| Formula | Space group | Case | Method | Computed bandgap energy [eV] |
|---|---|---|---|---|
| Br5Cs2STa | I4mm, tetragonal | - | GW (G0W0 from r²SCAN) | 4.1 |
| As2AuCs3K2 | R-3m, rhombohedral | - | mTASK | 2.6 |
| HfO4Sn | Pmn2_1, orthorhombic | +3% uniaxial strain along [001] | HSE06@PBE | 4.1 |
| Ba3Zr2O7 | I4/mmm | - | PBEsol | 3.1 |